Calculated properties

rhombohedral Cu3NbSe3Te (R3m), tellurium-site sulfur (S(Te)), 1 in 4 by HSE06 (remark: doubtful: it includes the strain energy of another functional's geometry) => substitutional energy -0.57 eV
tetragonal Cd3ZnS4 (P-4m2), cadmium-site gallium (Ga(Cd)) (site 2 of 2), 1 in 12 by r²SCAN+D3(BJ)+SOC => substitutional energy 1.05 eV
hexagonal TaNb2AlB8 (P6/mmm), tantalum-site titanium (Ti(Ta)), 1 in 4 by PBEsol => substitutional energy -1.47 eV
wurtzite-stannite CZGS (Pmn2_1), zinc-site tungsten (W(Zn)), 1 in 4 by PET-OMat-S (machine-learned potential) => substitutional energy 3.07 eV